Simulation summary

formula & symmetry & case & method & remark & result \\
\hline
Ca5Bi3O12 & P-62m, no. 189 & neutral v_O (3-fold site), 40-atom supercell, referenced to the pure elements & MACE-MPA-0 (machine-learned potential) & - & formation energy 2.14 eV \\
CuAsO2 & C2, no. 5 & - & MACE-MPA-0 (machine-learned potential) & - & volume 16.0 Å³/atom \\
Sc2BiSbTe6 & Pm, no. 6 & - & r²SCAN+D3(BJ) & doubtful & mean electron effective mass 0.89 m_e \\
MgSb2P2O10 & P1, no. 1 & - & HLE17 & - & calculated widest gap near the Fermi level 3.040 eV; calculated gap between filled and empty levels 3.040 eV \\
chalcopyrite-type CuPN2 & - & Hf_Cu, substituted fraction x = 1/10 & r²SCAN+rVV10 & - & net spin moment of the cell 2.926 μB; largest spin moment on one atom 0.638 μB \\
YZrGe & I4/mmm & Al substituting for Ge, 1 in 10 & GAM & - & density of states within about 0.4 eV of the Fermi level 1.058 states/eV per atom \\
RuIr3O8 & Immm & - & r2SCAN meta-GGA & - & lattice constant a 6.324 Å; lattice constant b 6.364 Å; lattice constant c 6.366 Å \\
In4AlP2Sb3 & Imm2, no. 44 & - & PET-OMat-S (machine-learned potential) & - & volume 30.8 Å³/atom \\
AuIn3 & Pmmn, no. 59 & - & HSE06 hybrid DFT & - & calculated band gap 0.00 eV \\
NiBiF5 & C2/c, no. 15 & Al_Ni, substituted fraction x = 1/4 & DFT (PBEsol) & not the ground state & lattice constant a 9.097 Å; lattice constant b 6.585 Å; lattice constant c 7.828 Å; mean distance from the doped site to its 6 nearest neighbours 1.825 Å; change in volume per atom 0.662 % \\
(0001)-oriented Ni2ZnAl2 surface & P-3m1, no. 164 & 14.6-Å-thick slab & r2SCAN meta-GGA & - & density of states within about 0.2 eV of the Fermi level 0.469 states/eV per atom \\
PtCu3Zn & C2/m & - & r2SCAN meta-GGA & - & lattice constant a 8.227 Å; lattice constant b 3.730 Å; lattice constant c 8.307 Å; density 11.76 g/cm³; mean distance to the nearest neighbour 2.563 Å; β of the conventional cell 90.21 ° \\
Sc2CoNiGa10 & P4/mmm, no. 123 & neutral C_i, 28-atom supercell, referenced to the pure elements & HSE06 hybrid DFT & doubtful: it includes the strain energy of another functional's geometry & formation energy 2.09 eV \\
(100)-oriented CuNb2O6 surface & P-1, no. 2 & 3.6-Å-thick slab & HLE16 & not the ground state & largest spin moment on one atom 0.478 μB \\
(11-20)-oriented RbMgSbBr6 surface & P312, no. 149 & 10.6-Å-thick slab & r2SCAN meta-GGA & - & calculated smallest direct gap 2.966 eV \\
MgHg3STe3 & Amm2, no. 38 & - & PET-MAD-S 1.6 (machine-learned potential) & - & shear modulus (Hill average) 11.05 GPa; Young's modulus (Hill average) 30.37 GPa; highest zone-centre vibration of the computed cell 267.4 cm⁻¹; Poisson's ratio (Hill average) 0.374; longitudinal speed of sound in a polycrystal 2.874 km/s; transverse speed of sound in a polycrystal 1.291 km/s \\